First-principles data

compound, symmetry, system, method, theoretical Eg^dir [eV], experiment
rhombohedral lead cadmium sulfide (PbCdS2), R-3m, on the lattice of PbCdSe2, TPSS, 1.130, -
InScO3, P63/mmc, -, GW (G₀W₀@PBEsol), 3.627, -
tetragonal ordered MgHf0.5Ti0.5O3, I4mm, -, mBJ, 4.354, -
GeS2, -, "sheet, -1.5% uniaxial strain in its plane, at right angles to a shortest lattice vector", r2SCAN, 2.124, -
orthorhombic scandium aluminum tantalum oxide (ScAlTa2O8), Imm2, -, LAK, 3.426, -
orthorhombic tin oxide (SnO), Pmn2_1, -3% biaxial strain in the (010) plane, LAK, 2.214, unstrained SnO (P4/nmm): smallest direct gap = 2.5 eV
rhombohedral ordered Ge0.75Si0.25, R-3m, -, SCAN, 0.445, -
GeSe, -, "free-standing 2D crystal, +3% uniaxial strain along a shortest lattice vector, other dimensions held", PBEsol, 0.977, -
trigonal lithium tantalum niobium oxide (Li3Ta2NbO9), P-3m1, -, HSE06@PBE, 3.961, -
In2ScAlN4, Cm, -, PBE0, 2.839, -
rhombohedral Cs2TiCl3Br3, R3m, at 3 GPa, PBEsol, 1.531, -
orthorhombic ordered Sr0.5Ca1.5ZnN2, Amm2, +1.5% biaxial strain in the (001) plane, PBEsol, 0.920, -
LiSbSe2, P3m1, -, GW (G₀W₀@PBE), 0.655, -
Ge2SiN4, P21/m, +1% uniaxial strain along [100], HSE06@PBE, 4.256, -
SnSi2C3, I-4m2, -, PBE, 1.730, -
orthorhombic potassium sulfide (K2S3), Cmc2_1, -, PBE+D4, 1.281, -
monoclinic MoSSe, Cm, -3.6% biaxial strain in the (100) plane, GFN1-xTB (tight binding), 1.292, -
cubic titanium oxide (TiO2), Fm-3m, on the lattice of HfO2, rSCAN, 1.785, "unstrained TiO2 (anatase, I41/amd): smallest direct gap = 3.5 eV"
rhombohedral indium gallium oxide (InGaO3), R32, -, SCAN, 2.101, "InGaO3 (β-Ga2O3 type, C2/m): band gap = 3.3 eV (approximate)"
K2PO3F, Pnma, +2.4% uniaxial strain along [100], HSE06@PBE, 6.392, -
monoclinic ordered GeS0.2Se0.2Te0.6, Cm, +1% uniaxial strain along [010], HSEsol, 0.932, -
ZnPb2O3, -, sheet, HSE06, 3.268, -
tetragonal ordered RbCaAs0.5Sb0.5, P4mm, +1% biaxial strain in the (001) plane, HSE06@PBE, 2.131, -
monoclinic aluminum tantalum oxide (AlTaO4), C2/c, at 3 GPa, PBEsol, 3.307, -